DFT results

Task: estimate the PBEsol on HSE06 geometries result for the vacancy-zirconium pair (VO–ZrHf) in ferroelectric orthorhombic HfO2 (charge -1, spin 1/2, on the O site with 4 Hf at a mean 2.18 Å, about C1 symmetry, nucleus: Hf with 6 O at 2.04 to 2.22 Å, 3.36 Å from the atom with the most spin) (remark: hardly checked against measurements for such a metal; the electron may be partly the host's own; the orbital term is left out, and may be large; the isotropic part lacks core polarization).
Answer: isotropic hyperfine coupling constant of ¹⁷⁷Hf 46.7 MHz and axial part (A∥ − A_iso)/2 of the ¹⁷⁷Hf hyperfine tensor 4.63 MHz